Computed values

| Formula | Symmetry | Case | Theory | Remark | Result |
|---|---|---|---|---|---|
| α-cristobalite SiO2(101) with 2.4 OSiMe3 and 2.4 OH per nm² | - | F atom (bonded to C of the surface) of reacted ClF3 (split into CH3Cl (with CH3 from the slab, with no bond to the surface), CH3F (with CH3 from the slab, with no bond to the surface) and 2 × F (on Si)), coverage 0.61 per nm² | r2SCAN ΔSCF on r2SCAN+rVV10 geometries | not checked against measurements; one of several forms of this termination; other products may be lower | core-level F 1s binding-energy shift relative to F bonded to Cl in gaseous ClF₃, a mean over 3 such atoms -1.58 eV; initial-state contribution to the F 1s core-level shift relative to F bonded to Cl in gaseous ClF₃, a mean over 3 such atoms -2.03 eV; ΔE_FS(F 1s) relative to the mean over 3 F atoms bonded to Cl in gaseous ClF₃ 0.45 eV |
| monoclinic HfO₂ | P2₁/c | pair made of a W substitutional on Hf and a Ca substitutional on Hf, charge -1, spin 1/2, about C1 symmetry, nucleus: O with 1 W at 1.90 Å, 1 Hf at 2.07 Å and 1 Ca at 2.38 Å, 1.9 Å from the atom with the most spin | r2SCAN on HSE06 geometries | the sign means little, as η is near 1 | electric quadrupole interaction constant eQV_zz/h of O-17 -2.90 MHz |
| Si(100)-(2×1), with one F on each dimer atom | - | one impact of a neutral 50 eV Ar atom, incident at 75° from the normal, on a line that passes 1.24 Å from F 1.5 Å above the top and 0.74 Å from F 1.5 Å above the top, slab at 0 K, depths below the host's highest atom, negative above it | r2SCAN molecular dynamics | one trajectory, not a mean | slab kinetic energy at 0.8 fs 0.00 eV; slab kinetic energy at 5 fs 0.00 eV; slab kinetic energy at 9.2 fs 0.00 eV; slab kinetic energy at 13.4 fs 0.02 eV; slab kinetic energy at 17.6 fs 0.05 eV; slab kinetic energy at 21.8 fs 0.07 eV |
| Ti(OiPr)4 adsorbed on amorphous Al2O3 with 7.2 F per nm² | - | coverage 0.45 per nm², intact | HSE06-D3//r2SCAN+rVV10 | not checked against measurements; one small patch, and a learned potential made the glass; the surface is metastable, as it has a lower form; a bond of the surface opens | adsorption energy (negative if bound) -2.94 eV |